First-principles data

PBEsol on r2SCAN geometries predicts that interstitial Fe (Feᵢ) diffusion in Mo₂N (I4₁/amd, #141) has a local magnetic moment on Fe in the transition state of 0 μ_B.
r2SCAN gives Fe diffusing by the vacancy mechanism in V₂AlC (P6₃/mmc, #194) (occupying the Al lattice site, associated with a missing Al atom) a magnetic moment of Fe in the lowest-energy state of 2.88 μ_B, a defect relaxation volume in the ground state of -2.0 Å^3, a closest Fe-V contact in the lowest-energy structure of 2.71 Å and a closest Fe-Al contact in the lowest-energy structure of 2.82 Å.
RPBE on r2SCAN geometries gives interstitial Fe (Feᵢ) diffusion in MoP (P6̄m2, #187) a local magnetic moment on Fe in the transition state of 1.00 μ_B.
optB86b-vdW on r2SCAN geometries gives interstitial Fe (Feᵢ) diffusion in WSi₂ (I4/mmm, #139) a local magnetic moment on Fe in the transition state of 0 μ_B.